Calculated properties

Within HSE06 hybrid DFT, a disordered solid solution of MgGe0.625Si0.375As2 in I-42d, No. 122 is found to have a theoretical band gap of 1.80 eV.